First-principles data

Within HSE06, the (100) surface of FrAgF5 (C2/m) (8.9 Å film) is found to have a computed band gap of 0.00 eV.
Ti3Cr3Si2 (#155) was studied in RPA@r2SCAN, where its formation energy equals -0.33 eV per atom.
Within TM, SrRhBi (010) (#11) (thickness t = 11.3 Å) (remark: doubtful: it includes the strain energy of another functional's geometry) is found to have a surface energy γ of 1.01 J m-2.
Hf2ZrPd9 (#123) was studied in PBEsol (remark: doubtful: the average over energy may be far from the value at the Fermi level itself, and can even change the other way), where its density of states within about 0.4 eV of the Fermi energy equals 0.578 states/eV per atom.
Within EV93, the (100) surface of BaZnGe3 (I4mm) (9.4 Å film) is found to have a vacuum work function of 3.10 eV.
Within rMS-RPBEl, a thin (0001)-oriented layer of Ru2IrO6 (slab thickness ca. 8 Å, Miller indices {111} in the underlying cubic lattice, Se substitution at the outermost O positions) is found to have a density of states within about 0.2 eV of the Fermi energy of 0.403 states/eV per atom, a spin polarization near the Fermi level of -97.90 % and a highest spin moment of any atom of 1.203 μ_B.
The neutral tin vacancy (V_Sn) (next to 1 Co and 8 Sn) in CoSn8 (#157) (27-atom simulation cell) was studied in PBEsol, where its density of states within about 0.4 eV of the Fermi energy equals 0.578 states/eV per atom.
Within PBEsol, a neutral aluminum-on-copper antisite defect (Al_Cu) (next to 6 Al and 8 Cu) in Cu4Al3 (#148) (28-atom simulation cell) is found to have a density of states within about 0.4 eV of the Fermi energy of 0.259 states/eV per atom.
A germanium substitutional on thallium (Ge_Tl) in Pd3TlH (#221) (1 out of 7) was studied in PBEsol+DMFT, where its long-time d-shell moment in the paramagnet (maximum over sites) equals 0.016 μ_B and its largest unscreened (instantaneous) d-shell local moment equals 0.690 μ_B.
Within r2SCAN+D3(BJ), an isolated sheet of ordered HfS0.5Se1.5 (#31) (2-layer) (remark: doubtful) is found to have an electron affinity of 4.99 eV.
Within PBEsol, CaCuSn (#129) is found to have a density of states within about 0.4 eV of the Fermi energy of 0.476 states/eV per atom.
Within PBEsol, ordered BeZn2Te0.5Se2.5 (#8) is found to have an electron effective mass of 0.13 mₑ.
Within PBEsol, AlGa7Ge4O20 (P2) is found to have a median photon energy of the optical transitions of 9.809 eV and an enthalpy of mixing ΔH_mix from the Pnnm end members Ga2GeO5 and Al2GeO5 of 1.184 meV/atom.
A neutral chromium-on-thallium antisite defect (Cr_Tl) in TlCrF6 (#148) (32-atom simulation cell) was studied in r2SCAN, where its mean outward relaxation of the nearest neighbours around the defect equals -0.241 Å and its maximum atomic displacement in the host lattice equals 0.326 Å.
An iron substitutional on nickel (Fe_Ni) in MgNiSi3 (#12) (1 out of 10) was studied in MACE-MPA-0 (machine-learned potential), where its substitution energy equals 0.41 eV.
Within HSE06, a tin substitutional on gallium (Sn_Ga) in ordered CaIn0.5Ga0.5N (#99) (1 out of 4) is found to have a substitution energy of 0.65 eV.
A zinc substitutional on cadmium (Zn_Cd) in ordered Mg0.5Cd0.5Se (#26) (1 out of 8) was studied in MACE-MPA-0 (machine-learned potential), where its substitution energy equals -0.09 eV.
The neutral scandium vacancy (V_Sc) (14-fold site) in Sc3Rh7P4 (#12) (supercell size: 28 atoms, reference: pure elements) was studied in HSE06 (remark: doubtful: it includes the strain energy of another functional's geometry), where its defect formation energy equals 4.14 eV.
Within r2SCAN, an arsenic substitutional on indium (As_In) in CuAl2-type AgIn2 (1 out of 16) is found to have a lattice parameter a of 6.867 Å, a cell length c of 5.659 Å, a doped-site bond distance d_avg, averaged over the 15 nearest neighbours of 3.337 Å and a per-atom volume change ΔV/V0 of -1.069 %.
The neutral palladium vacancy (V_Pd) in La2PdCu3 (#69) (supercell size: 36 atoms, reference: pure elements) was studied in r2SCAN, where its defect formation energy equals 1.94 eV.
The neutral selenium vacancy (V_Se) (site 3 of 3) in PdSe6Cl2 (#14) (36-atom simulation cell) was studied in PBE0-1/3, where its computed max. energy gap near EF equals 2.835 eV and its computed E_LUMO − E_HOMO equals 2.835 eV.
The (100) surface of SrPd2Sb (Pnma) (11.6 Å film) was studied in r2SCAN, where its vacuum work function equals 4.16 eV.
TaTi2W4Cr (C2/m) was studied in PET-OMat-S (machine-learned potential), where its cell volume per atom equals 15.9 Å^3/atom.
Lu3NiGa2In2Ge (#38) was studied in r2SCAN, where its density of states within about 0.4 eV of the Fermi energy equals 0.368 states/eV per atom and its enthalpy of mixing ΔH_mix from the P-62m end members Lu3NiGa2Ge3 and Lu3NiGa2In3 equals 10.96 meV/atom.